formula	space group	system	functional	density of states within about 0.2 eV of the Fermi energy [states/eV per atom]
V4Ru4Ir5	I4/m	(100) surface, 9.7 Å film	HSE06	0.660